formula  symmetry  theory  lowest zone-centre optic mode frequency (negative when imaginary) [cm^-1]
hexagonal Sn3Zr3P5N3  #174  MACE-MPA-0 (machine-learned potential)  -106.9